DFT results

| Compound | Space group | System | Functional | Mean density of states in a window of roughly ±0.2 eV centred on E$_{F}$ [states/eV per atom] |
|---|---|---|---|---|
| Sb | - | (0001) surface slab, about 15 Å thick | DFT (LDA) | 0.115 |
| FeB-type TiSi | Pnma, #62 | (001)-oriented surface, 10.0 Å film | DFT-PBEsol | 0.875 |
| TiMoAl4 | P2/m | (100) surface, 18.3 Å film | DFT-PBE | 0.554 |
| InGaNSb | P3m1, #156 | - | DFT (LDA) | 0.206 |